When C11b MoGe2 is calculated with PET-OMAD-S (machine-learned potential) (remark: without LO-TO splitting), the highest phonon wavenumber at q = 0 (without LO–TO splitting) is 250 1/cm.
We ran PBE+U on Cr2Co3O8 (Cmce) and found that its lattice constant a is 6.008 Å, its cell length b is 11.59 Å and its unit-cell parameter c is 8.248 Å.
We ran r2SCAN meta-GGA on LuSc2N3 (Immm) ([001] axis strained uniaxially by +1.6%) and found that its calculated minimum direct energy gap is 1.003 eV.
We ran DFT-LDA on ordered Mo0.5W0.5S2 (P-6m2) (under biaxial strain of +2% in the (0001) plane, other dimensions fixed) and found that its energy difference ΔE with respect to the unstrained lattice is 12.14 meV/atom and its mean in-plane stress σ_∥ (positive = tensile) is 5.798 GPa.
When PbSi2CGe2 (P3m1) is calculated with DFT-LDA, the density of states N(E) averaged over approximately E_F ± 0.2 eV is 0.261 states/eV per atom.
We ran SCAN on AgAlTe2 (I-42d) ((001) in-plane biaxial strain of +0.75%) and found that its electron effective mass is 0.12 m0.
When MgCdSn2O6 (R3) is calculated with r2SCAN meta-GGA, the electron effective mass is 0.26 m0.
When GeSiN2O (Cm) (-0.5% uniaxial strain along [100]) is calculated with DFT-LDA (remark: doubtful), the hole effective mass (harmonic mean over directions) is 2.916 m0.
When a sheet of BiSb3Se6 (+0.75% biaxial strain in its plane) is calculated with HSE06@PBE, the calculated minimum direct energy gap is 1.285 eV.
When gray Se is calculated with PET-MAD-S 1.6+D3(BJ) (machine-learned potential), the stiffness matrix element C44 is 15.13 GPa, the Poisson's ratio ν_H in the Hill approximation is 0.239, the longitudinal wave velocity of the polycrystalline aggregate is 2.219 km s⁻¹, the transverse sound velocity v_t of the polycrystalline aggregate is 1.300 km s⁻¹ and the Θ_D (elastic) is 142.0 K. As measured, it has a C44 of 14.8 GPa (trigonal, single crystal, 298 K), a Poisson's ratio of 0.27 (from measured elastic constants, ultrasonic), a longitudinal speed of sound of 3350 m/s (293 K) and a Debye temperature of 152.5 K (trigonal, single crystal, calorimetric). As measured, Se (amorphous) has a transverse speed of sound of 0.96 km/s (290 K).
When ordered MoS0.5Se1.5 (P-6m2) ((0001) in-plane biaxial strain of -0.75%) is calculated with PBE+D3(BJ), the hole effective mass (harmonic mean over directions) is 1.202 m0, the energy difference ΔE with respect to the unstrained lattice is 1.657 meV/atom and the mean in-plane stress σ_∥ (positive = tensile) is -1.767 GPa.
When ordered Hf0.25Ti0.75O2 (P2/m) ((100) in-plane biaxial strain of -1%) is calculated with SevenNet-0+D3(BJ) (machine-learned potential), the cell volume per atom is 10.9 A^3/atom.